Simulation summary

Calculations on Al₂Sr₃O₆ [#139] with TM yield an effective mass of electrons of 0.57 m_e.

Calculations on TaTl₂FrO₄ [#121] with LDA yield an effective mass of electrons of 0.41 m_e.

With r2SCAN, we obtain for CdCu₂GeSe₃S [#1] (remark: doubtful: the gap is so narrow that the bands may be inverted) an effective mass of electrons of 0.06 m_e.

With GLLB-SC, we obtain for SrCaMgAsBi [#36] an effective mass of electrons of 0.15 m_e.

With TASK, we obtain for SnIn₂SrO₆ [#146] an effective mass of electrons of 0.29 m_e.

With PBEsol, we obtain for InCaSiH [#156] (remark: doubtful: the gap is so narrow that the bands may be inverted) an effective mass of electrons of 0.24 m_e.

With PBEsol, we obtain for Sr3PBr3 [Pm-3m] an effective mass of electrons of 0.38 m_e.

With rSCAN, we obtain for PbTiSr₂O₆ [#225] an effective mass of electrons of 0.38 m_e.

With r2SCAN, we obtain for SnZrBa₂N₄ [#82] an effective mass of electrons of 0.46 m_e.

With r2SCAN, we obtain for Li₂KSb [#160] an effective mass of electrons of 0.24 m_e.

Calculations on Li2RbPSe4 [I-42m] with r2SCAN+D4 yield an effective mass of electrons of 0.57 m_e.

With r2SCAN, we obtain for Cd₂Hg₂MgS₅ [#44] an effective mass of electrons of 0.14 m_e.

With r2SCAN, we obtain for CsHSe [#11] an effective mass of electrons of 0.38 m_e.

With r2SCAN, we obtain for MgBa₃O₄ [#167] an effective mass of electrons of 0.54 m_e.

Calculations on GaCsH₂ [#63] with PBEsol yield an effective mass of electrons of 0.14 m_e.

With PBEsol, we obtain for Mg₅Se₂STe₂ [#8] an effective mass of electrons of 0.19 m_e.